Computed values

r2SCAN+rVV10 predicts that Sc/Nb co-substituted ZrO₂ (monoclinic, P21/c) with cation fractions of 3.12% and 3.12%, respectively (σ = 0, single SQS configuration, Zr₃₀ScNbO₆₄) (remark: not checked against measurements) has a Hill-averaged bulk modulus of 168 GPa and a VRH shear modulus of 93 GPa.
r2SCAN+rVV10//rev-vdW-DF2 gives cyclo[CH₂CHCHCHCHCH](ad) → C₆H₆(ad) + H(ad) on nickel (111) (remark: not checked against measurements) a ΔE_rxn (species adsorbed separately) of -0.61 eV.
HSE06 at r2SCAN's lattice predicts that the Cu_Zn-Hᵢ complex in wurtzite zinc oxide [P6₃mc] (charge +1, Cs symmetry, local vibrational mode: the 2nd highest of 4, a bend or wag of H across its bond to O) has a harmonic wavenumber of 699 1/cm.
harmonic transition-state theory on rev-vdW-DF2 gives the H-transfer step from adsorbed CoH(PF₃)₂ to the Co(0001) surface, CoH(PF₃)₂* → Co(PF₃)₂* + H* (remark: this method missed its lab check on barriers) a log10 of the forward rate constant in s⁻¹ at 200 °C of 9.4, a log10 of the forward rate constant in s⁻¹ at 300 °C of 10.1 and a log10 of the forward rate constant in s⁻¹ at 400 °C of 10.6.
rev-vdW-DF2//r2SCAN+rVV10 predicts that ZnMe2 adsorbed on bare Ge(100), with buckled dimers (p(2×2)) (coverage 0.78 per nm², reacted: split into ZnCH3 (on Ge) and CH3 (on Ge), 1 Zn-C bond opened) (remark: the same calculation in r2SCAN+rVV10 missed its lab check; other products may be lower) has an E_ads for reactive adsorption from the gas phase (negative if exothermic) of -1.62 eV.
ωB97M-V/SMD//B3LYP-D4 predicts that the first transition state in the aqueous cleavage of the Si-Si bond of SiF-Si at a corner of a ten-atom cage cut from silicon and capped with H, as on a (111) face (a cluster model of silicon) by HF2⁻ (3 further explicit waters, etchant at 1 mol/L, associative path; at this point: Si-F forms) has a Wiberg bond order (WBO) of the silicon–silicon bond to the leaving group of 0.95, an IAO-derived charge of the silicon center of 0.71 e, a leaving-silicon IAO charge of 0.20 e and a WBI of the forming Si–F bond of 0.20.
DFT-r2SCAN predicts that CaPt5 [P6/mmm] (remark: not checked against measurements) has a Ca s-orbital share of the PDOS at EF of 2 %, a percentage Ca d character of the projected density of states at the Fermi level of 1 %, a Pt s-orbital share of the PDOS at EF of 9 %, a PDOS_Pt-p(EF)/ΣPDOS(EF) of 4 % and a percentage Pt d character of the projected density of states at the Fermi level of 84 %.
r2SCAN-D4//ωB97X-D3(BJ) predicts that the electron-induced cleavage of a free AlH₃(AsH₃) molecule into neutral AlH₃, the AsH₃⁺ fragment ion and 2 outgoing electrons (remark: not checked against measurements) has a thermochemical threshold at 0 K of 10.22 eV.
r2SCAN+rVV10//rev-vdW-DF2 gives the reaction Co(PF3)* → Co* + PF3* on Si-terminated CoSi2(111) (remark: the same calculation in rev-vdW-DF2 missed its lab check; the barrier may be too low, as DFT didn't follow the whole path) an activation energy from the adsorbed reactant of 1.80 eV.
rev-vdW-DF2 gives an overlayer of nitrogen adatoms on the ZrSi₂(021) slab terminated by Si (bulk axes c < a < b) (A = 0.92 nm²) (remark: the surface itself rearranges; lies above a mixture of thinner and denser layers in rev-vdW-DF2; may be far too high, as forms that rebuild the surface were set aside) a surface work function at 13.1 adsorbates/nm² of 4.66 eV and an average Bader charge per adsorbate at a coverage of 13.1 nm⁻² of -2.07 e.
DD-PBE0 on r2SCAN+rVV10 geometries predicts that the 8-formula-unit SrTiO₃ perovskite supercell with 4 Ca substituted for Sr (one quasi-random cell, (001) film at +2% biaxial strain, space group Pm) (remark: not checked against measurements; for one orientation of the dopants) has a computed electronic band gap of 3.90 eV.
DFT-PBEsol predicts that TiO₂ (anatase, 8 f.u.) with Ti partially replaced by 1 Y and 1 Sb (lowest-energy config. found, stress σ = 0, s.g. P1, ideal anatase axes a ≤ b) (remark: not checked against measurements; functionals disagree on whether it's polar; includes local shifts around the defects) has an avg. Ti polar shift ∥ a of 0.006 Å, a mean Ti polar displacement along the b axis of 0.017 Å and an average c-axis polar displacement of titanium atoms of 0.065 Å.